DFT results

We ran PET-OMat-S (machine-learned potential) on WZr4C4 in I4/m and found that its volume per atom is 13.6 Å³/atom.

We ran PBEsol on SnCu6O8 in Fm-3m and found that its volume per atom is 12.7 Å³/atom.

When CdSbTe2Cl in C2/m is calculated with r2SCAN, the average electron effective mass is 0.21 m₀.

When BiZrSr2O6 in P21/c (+0.75% uniaxial strain parallel to [010]) is calculated with MACE-MPA-0 (machine-learned potential), the volume per atom is 15.2 Å³/atom.

We ran PBEsol on orthorhombic CdP2 and found that its average electron effective mass is 0.50 m₀.

When MnFe4Al3 in P4/mmm is calculated with LDA (remark: doubtful), the net magnetization is 0.09 μB per atom.

When Al4Ni5Mo in P4/mmm is calculated with r2SCAN, the volume per atom is 11.9 Å³/atom.

We ran r²SCAN+D3(BJ) on ordered PtSe1.75Te0.25 in P3m1 and found that its lattice parameter a is 3.774 Å, its c-axis lattice parameter is 20.72 Å, its mass per unit volume is 9.491 g/cm³ and its nearest-neighbor distance averaged over all atoms is 2.536 Å.

When TaNb5C6 in Amm2 is calculated with PET-OMat-S (machine-learned potential), the shear modulus (VRH average) is 85.12 GPa, the VRH Young's modulus is 230.8 GPa, the ν_H is 0.356, the longitudinal sound velocity v_l (polycrystalline) is 6.700 km/s, the v_t (polycrystal) is 3.171 km/s and the Debye temperature Θ_D from the average sound velocity is 467.5 K.

When SnGe5S3Te3 in Cm is calculated with PBEsol, the volume per atom is 24.0 Å³/atom.

We ran r2SCAN on MgSnS2 in Pmmm and found that its lattice parameter a is 3.827 Å, its lattice constant b is 5.614 Å, its c-axis lattice parameter is 11.89 Å, its mass per unit volume is 4.039 g/cm³ and its nearest-neighbor distance averaged over all atoms is 2.680 Å.

When ZnHgCdS3 in P3m1 is calculated with PBEsol, the ΔH_f is -0.50 eV per atom.